Task: estimate the PBEsol result for rhombohedral F$_3$LiV in No. 148 (+0.5% biaxial strain in the (0001) plane).
Answer: maximum site-projected spin moment 2.313 μB, ΔE vs. the undeformed cell -0.066 meV atom⁻¹ and average in-plane stress (σ$_{xx}$ + σ$_{yy}$)/2 (tensile > 0) 0.404 GPa

Q: What does PBE+U give for rhombohedral BGdN$_2$ in No. 167?
A: The maximum site-projected spin moment is 6.850 μB.